First-principles data

the gas-phase ion-pair formation e⁻ + HfBr(NMe2) → HfBr⁻ + NMe2⁺ (rearranged) + e⁻ by B2GP-PLYP-D3(BJ)//ωB97X-D3(BJ) (remark: not checked against measurements; the spin-orbit correction may lower a closed shell slightly too much) => thermochemical threshold Eth(0 K) 9.42 eV
gas-phase dissociative ionization e⁻ + InCl2(SMe) → InCl2 + SMe⁺ (rearranged) + 2 e⁻ by CCSD(T)//ωB97X-D3(BJ) (remark: not checked against measurements) => thermochemical threshold Eth(0 K) 10.71 eV
gas-phase dissociative electron attachment e⁻ + GeMe2(CF3) → GeMe(CF3) + CH3⁻ by CCSD(T)//ωB97X-D3(BJ) (remark: not checked against measurements) => thermochemical threshold Eth(0 K) 2.00 eV
gas-phase dissociative electron attachment e⁻ + CoCp(thf) → CoCp⁻ + THF, thf: tetrahydrofuran by ωB97M-V//ωB97X-D3(BJ) (remark: not checked against measurements; a structure keeps a stray imaginary mode) => thermochemical threshold Eth(0 K) 0.40 eV
gas-phase dissociative ionization e⁻ + YCl3(py) → YCl2(py)⁺ (rearranged) + Cl + 2 e⁻, py: pyridine by r2SCAN-D4//ωB97X-D3(BJ) (remark: not checked against measurements) => thermochemical threshold Eth(0 K) 10.83 eV
gas-phase dissociative ionization e⁻ + InMe2(NMe2) → InMe2 + NMe2⁺ (rearranged) + 2 e⁻ by ωB97M-V//ωB97X-D3(BJ) (remark: not checked against measurements) => thermochemical threshold Eth(0 K) 8.45 eV
gas-phase dissociative ionization e⁻ + Co(CO)2(NO)(PMe3) → Co(CO)2(NO)⁺ + PMe3 + 2 e⁻ by B2GP-PLYP-D3(BJ)//ωB97X-D3(BJ) (remark: not checked against measurements) => thermochemical threshold Eth(0 K) 9.34 eV
gas-phase ion-pair formation e⁻ + PdCl2(tmeda) → PdCl2⁻ + tmeda⁺ + e⁻, tmeda: tetramethylethylenediamine by r2SCAN-D4//ωB97X-D3(BJ) (remark: not checked against measurements) => thermochemical threshold Eth(0 K) 6.06 eV